First-principles data

CaPtP (I41md) / r²SCAN / E_form: -1.3 eV atom⁻¹
AgFe4Zr5 (P4/mmm) / r²SCAN / real part of the dielectric function at 633 nm: 2.0 / ε″(633 nm): 20
Al3Ca2Pd2 (C2/m) / r²SCAN / real part of the dielectric function at 633 nm: -6.5 / ε″(633 nm): 12
Rb5VO4F2 (Amm2) / r²SCAN / distance to the convex hull: 38 meV atom⁻¹ / E_coh per atom: 4.28 eV atom⁻¹ / volumetric mass density: 3.73 g/cc
GaPtTa (P6_3/mmc) / r²SCAN / E_form: -0.6 eV atom⁻¹
C2H18N8O8P2 (P-1) / r2SCAN+rVV10 / shortest H–N distance: 1.01 Å / shortest H–O distance: 1.03 Å / shortest C–N distance: 1.32 Å / shortest P–O distance: 1.51 Å
GeNa2O6Os (P1) / r²SCAN / per-atom electron population of the occupied O(2p) states: 4.9 / occupied O 2p band center relative to the valence band maximum: -3.77 eV
Fe3Ni3Ga2 (Pmmm) / r²SCAN / maximum local spin magnetic moment μ_spin within a sphere: 2.92 Bohr magnetons
CsIn2AcBr6 (R3) / r2SCAN+rVV10 shifted to the HSE06 gap / energy at which direct absorption first reaches 1 per micrometre: 4.06 eV / calculated blueshift of the absorption onset from the bandgap: 0.21 eV / energy at which direct absorption first reaches 10 per micrometre: 4.11 eV / direct absorption coefficient at 589 nm: 0.00 per μm / ideal solar cell efficiency η (thickness L = 0.5 μm, direct absorption): 0.0 %
PdTh (Pnma) / r²SCAN / per-atom electron population of the occupied Th(6d) states: 2.8 / occupied Th 6d band center relative to the Fermi level: -2.24 eV / per-atom electron population of the occupied Th(5f) states: 0.5 / occupied Th 5f band center relative to the Fermi level: -2.12 eV / per-atom electron population of the occupied Pd(4d) states: 9.1 / occupied Pd 4d band center relative to the Fermi level: -3.86 eV
davanite (K2O15Si6Ti) / r²SCAN / elastic constant C24: 12.1 GPa / elastic constant C25: 0.3 GPa / elastic constant C26: -21.0 GPa / elastic constant C34: -11.9 GPa / elastic constant C35: -2.0 GPa / elastic constant C36: -21.7 GPa
LaYSc6 (P-6m2) / r²SCAN / logarithmic volume derivative of the magnetic moment: 1.26 / bulk modulus −V(∂P/∂V): 46.4 GPa
Au3InMg5 (P6_3/mcm) / r²SCAN / absorption cross section per unit volume of a small sphere in water from 400 to 700 nm: 12 μm²/μm³ / absorption cross section per unit volume of a small sphere in water from 700 to 1350 nm: 2.0 μm²/μm³
Br4LiMnTl (I-4) / HSE / calculated minimum direct energy gap: 4.32 eV / calculated E_g (with SOC): 3.88 eV
La2Pd6P (R-3m) / r²SCAN / shear modulus of elasticity: 28.4 GPa / modulus of elasticity in tension: 79.3 GPa / Poisson ratio: 0.39 / volumetric mass density: 9.43 g/cc / bulk modulus −V(∂P/∂V): 125 GPa / universal elastic anisotropy index: 0.18
C10H8N4I4 (P-1) / r2SCAN+rVV10 / effective mass of electrons: 3.60 m_0
Al6BaIr (P4/mmm) / r²SCAN / imaginary dielectric function ε_2 (interband only) at 0.5 eV: 67 / imaginary dielectric function ε_2 (interband only) at 0.75 eV: 48 / imaginary dielectric function ε_2 (interband only) at 1 eV: 34 / imaginary dielectric function ε_2 (interband only) at 1.25 eV: 23 / imaginary dielectric function ε_2 (interband only) at 1.5 eV: 17 / imaginary dielectric function ε_2 (interband only) at 2 eV: 13
Mg8Au2Al (Imm2) / r²SCAN / mean Bader atomic volume of magnesium: 7.5 Å³ / mean Bader atomic volume of gold: 52.8 Å³ / mean Bader atomic volume of aluminum: 52.0 Å³
Li5NpSe5 (C2/m) / HSE / calculated minimum direct energy gap: 0.96 eV
Y4Te3Se2S2 (C2/m) / r2SCAN+rVV10 / electric field gradient (EFG) V_zz at yttrium nuclei: 2.69 ×10²¹ V/m² / electric field gradient asymmetry η at the yttrium nucleus: 0.78 / electric field gradient (EFG) V_zz at selenium nuclei: -2.95 ×10²¹ V/m² / electric field gradient asymmetry η at the selenium nucleus: 0.30 / electric field gradient (EFG) V_zz at sulfur nuclei: -0.31 ×10²¹ V/m² / electric field gradient asymmetry η at the sulfur nucleus: 0.77
CoFe3Si4Y2 (P-4m2) / r²SCAN / elastic constant C11: 207 GPa / elastic constant C12: 89.7 GPa / elastic constant C13: 76.8 GPa / elastic constant C33: 219 GPa / elastic constant C44: 90.5 GPa / elastic constant C66: 105 GPa
Cl6GdKRb2 (Fm-3m) / r2SCAN+rVV10 / distance to the convex hull: 72 meV atom⁻¹ / E_coh per atom: 3.91 eV atom⁻¹ / volumetric mass density: 2.83 g/cc
GaMg4Sr2Zn3 (P-4m2) / r²SCAN / imaginary dielectric function ε_2 (interband only) at 0.5 eV: 84 / imaginary dielectric function ε_2 (interband only) at 0.75 eV: 47 / imaginary dielectric function ε_2 (interband only) at 1 eV: 39 / imaginary dielectric function ε_2 (interband only) at 1.25 eV: 25 / imaginary dielectric function ε_2 (interband only) at 1.5 eV: 17 / imaginary dielectric function ε_2 (interband only) at 2 eV: 9.2
CaSe3Sn2 (Immm) / r2SCAN+rVV10 / B/G: 1.77 / longitudinal elastic wave velocity (v_l): 4.24 km s⁻¹ / transverse speed of sound: 2.41 km s⁻¹ / average sound speed v_avg: 2.68 km s⁻¹ / Debye temperature (Θ_D): 266 K / minimum lattice contribution to the thermal conductivity: 0.56 W/m·K